Ti at the fcc Cu Σ9 (221)[1-10] symmetric tilt GB, substituting for Cu 1.6 Å from the boundary plane, one solute atom per 0.77 nm² / r2SCAN meta-GGA (remark: this method missed its lab check) / solute segregation energy, referenced to a substitutional site in bulk Cu (negative values favour segregation) -0.10 eV
Dy-doped tetragonal (P42/nmc) Hf<sub>0.5</sub>Zr<sub>0.5</sub>O<sub>2</sub> with Dy on 12.5% of cation sites and compensating vacancies on 3.12% of O sites, stress-free, one quasi-random Hf14Zr14Dy4O62 cell / r²SCAN+rVV10 (remark: not checked against measurements; the tetragonal cell is distorted, and is tetragonal only on average; nearer to cubic than to tetragonal) / orientationally averaged ε<sub>∞</sub> 4.82